Calculated properties

Be7Mg3H20 (P21, no. 4); r2SCANh (remark: the crystal is unstable); decomposition energy per H2 released 0.25 eV per molecule
AlFeTi (Imma, no. 74), double counting: fixed, bands: r2scan, kelvin: 600; r2SCAN+DMFT at 600 K with a fixed double counting, paramagnetic; DMFT gap in the paramagnetic phase 0.0 eV; largest PM-state long-lived site magnetic moment along one axis calculated with DMFT 0.80 Bohr magnetons; maximum instantaneous local moment along a single axis (DMFT) 1.91 Bohr magnetons
ThMn12-type Fe12Y (I4/mmm, no. 139); DFT (r2SCAN); density 7.36 g cm⁻³; energy above the lowest-energy combination of other phases 32 meV atom⁻¹; cohesive energy 4.60 eV atom⁻¹; N(EF) 0.64 per eV per atom
La2Mo2O7 (I41/a); r2SCAN+U; magnetic moment 0.36 μ_B/atom
Mn3CuO4 (C2/m, no. 12); r2SCAN+U; theoretical lowest direct bandgap 0.72 eV
Li8TiTc12N24 (P2); r2SCANh; density 6.32 g cm⁻³; energy above the lowest-energy combination of other phases 38 meV atom⁻¹
VTaB2C (P3m1, no. 156); DFT (r2SCAN); bulk modulus B0 308 GPa
AlTi5Sb2 (I4/mcm, no. 140); DFT (r2SCAN); energy liberated on incorporation of H2 1.10 eV per molecule; H2 uptake by weight in the first reaction step 0.40 %